Simulation summary

triclinic Ti$_8$Ta$_2$C$_5$ (P-1, triclinic), Ti-site vanadium (site 2 of 4), 1 in 16
functional: r2SCAN
electronic DOS in a window of about ±0.4 eV centered on the Fermi energy: 0.627 states/eV per atom

trigonal Ti$_6$ZnAs$_2$ (P31m, trigonal), neutral missing As atom, 54-atom cell
functional: HSE12
electronic DOS in a window of about ±0.4 eV centered on the Fermi energy: 0.483 states/eV per atom